Computed values

crystal, system, theory, remark, result
amorphous In-Zn oxide (In:Zn = 1:1), "O atom (bonded to 1 In and 3 Zn; 3.36 Å from the defect) at interstitial H (charge +1; as a hydroxyl; nearest metals Zn at 2.3 Å, Zn at 2.3 Å, Zn at 2.6 Å, In at 2.6 Å and In at 2.8 Å)", DFT-r2SCAN, such values missed their lab check; a learned potential made the glass, electric quadrupole coupling constant C_Q of the O-17 nucleus -1.94 MHz; EFG tensor asymmetry 0.86
gallium(III) nitride, "Vac_{N}-As_{N} pair, net spin 1 μB at charge 0 and 0 μB at charge -1", HISS, such values missed their lab check, "vertical photoionization energy for electron emission from charge state -1 1.60 eV; vertical transition energy for radiative hole capture, initial charge state -1 2.46 eV; vertical hole photoionization energy of the defect in charge state 0 4.04 eV"